{"compound": "hydroxylated m-HfO₂(1̄11) slab with 2.3 singly coordinated and 2.3 bridge-bonded OH groups per nm² of surface", "system": "F atom (bonded to Si, and to Hf of the surface) of intact adsorbed SiF2, areal coverage of 0.76 per square nanometer", "method": "HSE06 ΔSCF on r²SCAN+rVV10 geometries", "remark": "its lab check passed, but had no case like this", "F 1s binding energy (referenced to the vacuum level of the adsorbate-free surface, calibrated to one measured line) [eV]": 691.19}